Within PBEsol+D3(BJ), InAl2GaSb3As [Pm, No. 6] (remark: doubtful: it includes the strain energy of another functional's geometry) is found to have an energy of formation of -0.05 eV per atom. Within PET-MAD-S 1.6 (machine-learned potential), KInTe [Cmcm, No. 63] is found to have an energy of formation of -0.88 eV per atom.